Formula  Symmetry  Case  Method  Remark  Result
Ce2Ru2Al2C  C2/m  -1% uniaxial strain along [100]  PBEsol  -  density of states within about 0.2 eV of the Fermi energy 1.758 states/eV per atom; spin polarization near EF 46.40 %; maximum site-projected spin moment 0.365 Bohr magnetons; E_strain 0.268 meV per atom; uniaxial stress σ (positive in tension) -0.629 GPa
Ti3VB4  Cm  +1.5% uniaxial strain along [100]  optB88-vdW  -  density of states within about 0.2 eV of the Fermi energy 0.493 states/eV per atom
FePt2Ga  I4/mmm  -  PBEsol  -  density of states within about 0.2 eV of the Fermi energy 0.812 states/eV per atom; mean magnitude of the group velocity on the Fermi surface 2.972 10⁵ m/s; spin polarization near EF -69.57 %; maximum site-projected spin moment 2.892 Bohr magnetons; MAE (positive for easy axis) -0.653 meV per atom; MAE density (easy axis if positive) -7.514 MJ/m³
VSCl  C2/m  -2.4% uniaxial strain along [010]  r²SCAN  doubtful: the average over energy may be far from the value at the Fermi level itself, and can even change the other way  density of states within about 0.2 eV of the Fermi energy 0.643 states/eV per atom
HgSnGePAs  Pm  -  r²SCAN  -  density of states within about 0.2 eV of the Fermi energy 0.035 states/eV per atom; GH 23.19 GPa; Hill-averaged Young's modulus 59.05 GPa; Poisson's ratio from the Hill-averaged bulk and shear moduli 0.273; isotropic aggregate VP 3.365 km s⁻¹; polycrystalline transverse sound velocity 1.880 km s⁻¹
SrHgSn2  Cmcm  -  LDA  -  density of states within about 0.2 eV of the Fermi energy 0.345 states/eV per atom
AlFeNi2C  P4/mmm  -  MS1  -  density of states within about 0.2 eV of the Fermi energy 0.375 states/eV per atom; spin polarization near EF 17.24 %; maximum site-projected spin moment 1.906 Bohr magnetons
TiN  P63/mmc  at 1.5 GPa  WC  -  density of states within about 0.2 eV of the Fermi energy 0.458 states/eV per atom
Fe3Co3Pt2  Fmmm  -2.25% biaxial strain in the (010) plane, other dimensions held  r²SCAN  doubtful: it relaxed to a cell whose proportions differ from the given one's by over 8%  density of states within about 0.2 eV of the Fermi energy 0.646 states/eV per atom; spin polarization near EF -62.80 %; maximum site-projected spin moment 3.164 Bohr magnetons; E_strain 19.66 meV per atom; mean in-plane stress σ∥ (positive = tensile) -11.82 GPa
Hf2V3Cu  R-3m  -  WC  -  density of states within about 0.2 eV of the Fermi energy 1.115 states/eV per atom
BaCuSO  Pmmm  +1.5% uniaxial strain along [001]  r²SCAN+D3(BJ)-ATM  -  density of states within about 0.2 eV of the Fermi energy 0.388 states/eV per atom; mean magnitude of the group velocity on the Fermi surface 4.476 10⁵ m/s
LaHf5N4  C2/m  -  PBEsol  -  density of states within about 0.2 eV of the Fermi energy 0.412 states/eV per atom